Calculated properties

DFT (LDA) predicts that rock-salt InTe (+2% strain applied along the [110] axis) has a density of states within about 0.2 eV of the Fermi level of 0.438 states/eV per atom, a mean Fermi velocity of 10.52 10⁵ m/s, an energy relative to the unstrained cell of 1.532 meV/atom and a uniaxial stress, positive in tension of 0.908 GPa.